First-principles data

| Formula | Space group | System | Theory | Remark | Result |
|---|---|---|---|---|---|
| ordered In0.5Ga1.5O3 | #146 | -2.25% uniaxial strain along [0001] | PET-MAD-S 1.6+D3(BJ) (machine-learned potential) | - | energy relative to the unstrained cell 4.288 meV/atom; uniaxial stress, positive in tension -5.934 GPa |
| GaAlPSb | #160 | +2% biaxial strain in the (0001) plane, other dimensions held | PBE | - | energy relative to the unstrained cell 8.764 meV/atom; mean in-plane stress, positive in tension 2.752 GPa |
| β-MoSi2 | #180 | +1% biaxial strain in the (0001) plane | PBE | - | energy relative to the unstrained cell 3.201 meV/atom; mean in-plane stress, positive in tension 3.811 GPa |
| ordered Hf0.25Zr0.75O2 | #115 | +1.5% biaxial strain in the (001) plane, other dimensions held | PBEsol | - | energy relative to the unstrained cell 8.743 meV/atom; mean in-plane stress, positive in tension 8.527 GPa |
| MgCd2ZnTe4 | #8 | -1% uniaxial strain along [001] | MACE-MPA-0+D3(BJ) (machine-learned potential) | - | energy relative to the unstrained cell 0.379 meV/atom; uniaxial stress, positive in tension -0.367 GPa |
| Cs3NbAl2C3 | P-62m | +4.5% shear strain between [1-100] and [11-20] | SevenNet-l3i5 (machine-learned potential) | - | energy relative to the unstrained cell 4.777 meV/atom; shear stress 1.510 GPa |
| Ta2O5 | Pmmn | +1.5% uniaxial strain along [001], other dimensions held | PBEsol | - | energy relative to the unstrained cell 3.388 meV/atom; uniaxial stress, positive in tension 5.373 GPa |
| PtNi3Si4 | #26 | +3% biaxial strain in the (001) plane, other dimensions held | PBE | doubtful | energy relative to the unstrained cell 23.84 meV/atom |
| InGa3Se2S2 | P3m1 | +1% uniaxial strain along [11-20] | PET-OMAD-S+D3(BJ) (machine-learned potential) | - | energy relative to the unstrained cell 0.501 meV/atom; uniaxial stress, positive in tension 0.747 GPa |
| Ti3MoCo2 | Fmm2 | +1% uniaxial strain along [100] | EAM (force field) | - | energy relative to the unstrained cell 0.660 meV/atom; uniaxial stress, positive in tension 1.328 GPa |
| TaWMoN3 | #146 | +4.5% biaxial strain in the (0001) plane, other dimensions held | PBEsol | - | energy relative to the unstrained cell 97.32 meV/atom; mean in-plane stress, positive in tension 30.71 GPa |
| InS | - | free-standing 2D crystal, +1.6% uniaxial strain in its plane, at right angles to a shortest lattice vector, other dimensions held | PET-OMAD-S+D3(BJ) (machine-learned potential) | - | energy relative to the unstrained cell 1.457 meV/atom; uniaxial stress, positive in tension 0.911 N/m |
| SnSe | - | free-standing 2D crystal, +1.2% biaxial strain in its plane | LDA | - | energy relative to the unstrained cell 2.709 meV/atom; mean in-plane stress, positive in tension 0.788 N/m |
| TiSe2O6 | #14 | -3% biaxial strain in the (100) plane | PBE | - | energy relative to the unstrained cell 4.150 meV/atom; mean in-plane stress, positive in tension -1.644 GPa |
| Cd2Ta2O7 | Fd-3m | +3% biaxial strain in the (110) plane | PBEsol | - | energy relative to the unstrained cell 20.78 meV/atom; mean in-plane stress, positive in tension 8.684 GPa |
| monoclinic In2Ge2O7 | - | -0.5% uniaxial strain along [001] | PBEsol | - | energy relative to the unstrained cell 0.140 meV/atom; uniaxial stress, positive in tension -0.662 GPa |